| formula | case | functional | remark | result |
|---|---|---|---|---|
| transition state of the gas-phase reaction CoCp2 + Si(OCH3)(OSiH3)3 → Co(CH3O)Cp + Si(OSiH3)3(cyclo[CHCHCHCHCH]) | doublet path, step 2 of 2; second reactant: a molecular model of a methoxy group; surface modeled: silica | ωB97X-D3(BJ) | another of the model's groups binds in the highest saddle, which may lie too low; spin-contaminated | Co–C separation for the bond that undergoes scission in the reaction 2.37 Å; cobalt-carbon bond order from Mayer analysis for the bond that the reaction breaks 0.24; Si–O separation for the bond that undergoes scission in the reaction 1.87 Å; silicon-oxygen bond order from Mayer analysis for the bond that the reaction breaks 0.67; Co-O bond distance (bond that forms during the reaction) 1.90 Å; Co-O Mayer bond order (bond formed by the reaction) 0.52 |
| reactant complex of the gas-phase ligand exchange Co(EtCp)2 + AlH3 → CoH(EtCp) + AlH2(EtCp) | doublet | ωB97X-D3(BJ) | - | Co–C separation for the bond that undergoes scission in the reaction 2.09 Å; cobalt-carbon bond order from Mayer analysis for the bond that the reaction breaks 2.17; Al–H separation for the bond that undergoes scission in the reaction 1.59 Å; aluminum-hydrogen bond order from Mayer analysis for the bond that the reaction breaks 0.94; Co-H bond distance (bond that forms during the reaction) 3.50 Å; Co-H Mayer bond order (bond formed by the reaction) 0.00 |